HSE06 with spin-orbit coupling run on CuMg₂GaTe₄ (space group I-42m) finished: calculated band gap = 1.67 eV
r2SCAN+rVV10 run on Sc₂InS (space group P6₃/mmc) finished: a* − b* = -13
r2SCAN's bands fitted to HSE06's (with spin-orbit coupling) run on HgZn3Te4 (space group I-42m), temperature: 600, bands: hse06, carriers: electrons, doping: 19 finished: band-gap energy of the bands employed, from HSE06 with spin-orbit coupling (SOC) = 1.36 eV
Boltzmann equation in the hybrid HSE06 run on FeAl3 (space group P42/mnm) finished: relative coherence contribution to the lattice thermal conductivity at 300 K (BTE, HSE06) = 3.74 %, highest-to-lowest directional ratio of lattice thermal conductivity κ_l at 300 K obtained by solving the BTE with HSE06 = 1.24, smallest principal value of the HSE06 BTE lattice thermal conductivity tensor at 300 K = 8.94 W m-1 K-1, avg. phonon linewidth/frequency (300 K, BTE, HSE06) = 0.97 %, Tr(κ_ph)/3 at 300 K at the HSE06 level = 10.35 W m-1 K-1; vs measured: FeAl3 (C2/m): thermal conductivity = 7.95 W/(m K) (thin reaction layer between steel and cast Al)
r2SCAN run on La₂Cu₂Ga (space group Immm) finished: E_form = -0.34 eV atom⁻¹
r2SCAN+rVV10 run on ordered Mg₀.₈Cd₀.₂Se (space group R3m) finished: crystal density = 3.79 g cm⁻³, energy above the lowest-energy combination of other phases = 21 meV atom⁻¹, cohesive energy E_c = 3.51 eV atom⁻¹
Boltzmann equation in r2SCAN run on Hf₇B₆CN₂ (space group Cmmm) (remark: without scattering by electrons; metallic, and in good metals electrons carry most of the heat; the lattice part leaves out scattering by electrons, so may be too high) finished: average lattice thermal conductivity at 300 K from the Boltzmann transport equation with r2SCAN = 23.63 W m-1 K-1
r2SCAN run on W3Mo (space group Fm-3m), (211) surface finished: electron work function = 4.23 eV
r2SCAN run on Ag2GaAlS4 (space group I-4) finished: lattice contribution to the thermal conductivity along a at 300 K (Boltzmann transport, r2SCAN functional) = 1.04 W m-1 K-1, lattice thermal conductivity along the b axis at 300 K (BTE, r2SCAN) = 1.04 W m-1 K-1, lattice thermal conductivity along [001] at 300 K obtained by solving the BTE with r2SCAN force constants = 0.82 W m-1 K-1, phonon mean-free-path at a normalised accumulated thermal conductivity of 0.5 at 300 K (Peierls–Boltzmann equation, r²SCAN) = 14.6 nm, Tr(κ_L)/3 of the isotopically pure material at 300 K (BTE, r2SCAN functional) = 0.97 W m-1 K-1, four-phonon (4ph) share of scattering among the phonons responsible for heat transport at 300 K from the Peierls–Boltzmann equation in r2SCAN = 32.7 %
r2SCAN, with a whole hole run on BaCu2O2 (space group I41/amd), element: O, hole: whole finished: first-inflection energy of the oxygen K absorption edge with a full 1s core hole = 531.3 eV, full-core-hole first-peak position in O 1s XAS = 531.99 eV, full-core-hole (FCH) O 1s photoabsorption cross section at the lowest-energy peak = 1.429 Mb, position of the oxygen K-edge absorption maximum in the full core-hole (FCH) approximation = 532.0 eV
r2SCAN, with independent particles run on V₃PN (space group Cmcm) finished: optical constant k of the film at 365 nm = 2.63, n (film, λ = 365 nm) = 2.18
PBEsol, harmonic run on Th₅SbTe₄ (space group P4/mmm), element: Te finished: one-dimensional root mean square displacement of tellurium atoms at 298 K (PBEsol) = 0.076 angstrom
a photodiode's simulation (drift-diffusion, with HSE06's gap and AMSET on r2SCAN's bands) run on scheelite SrWO4 (space group I41/a) finished: photodiode 3 dB bandwidth = 0.23 GHz, efficiency-bandwidth product = 0.23 GHz, J_sat = 20.7 A/cm², QE at 193 nm = 100 %
r2SCAN+U run on LaBi₃Ni₄O₁₂ (space group P1) finished: bulk elastic modulus = 136 GPa
r2SCAN+rVV10, without spin-orbit coupling, at 300 K run on AgMgInTe₃ (space group Cm) finished: DOS effective mass of electrons m_de = 0.14 m_e, hole density-of-states effective mass = 1.84 m_e
r2SCAN run on Zr₃IrN (space group Cmcm) finished: unscreened plasma frequency ω_p from the r²SCAN functional = 3.38 eV, r2SCAN resistivity of a square wire of width 8 nm at 300 K = 39.1 μΩ·cm, ρ_ph(77 K) from Ziman's formula with r2SCAN = 7.42 μΩ·cm, Drude momentum relaxation time at T = 300 K calculated with r²SCAN = 9.5 fs, relative temperature coefficient of the electron-phonon resistivity, d(ln ρ)/dT, at 300 K = 0.368 % per K, resistivity anisotropy ρ_max/ρ_min (r2SCAN) = 2.25